Within r2SCAN+rVV10, AgIn5Se4S4 [P-42m] is found to have a maximum acousto-optic figure of merit M<sub>2</sub> for longitudinal waves of 61.86 10⁻¹⁵ s³/kg, a max. Brillouin FOM (n⁷p²/ρv) of 1264 10⁻⁹ m² s/kg, a pressure coefficient of the mean refractive index of 31.30 10⁻³ per GPa and a max. stress optical coefficient (SOC) of 45.84 per TPa.
Within r2SCAN+rVV10, wittichenite (BiCu<sub>3</sub>S<sub>3</sub>) is found to have a maximum acousto-optic figure of merit M<sub>2</sub> for longitudinal waves of 1417.44 10⁻¹⁵ s³/kg, a max. Brillouin FOM (n⁷p²/ρv) of 15276.4 10⁻⁹ m² s/kg, a pressure coefficient of the mean refractive index of 84.76 10⁻³ per GPa and a max. stress optical coefficient (SOC) of 142.3 per TPa.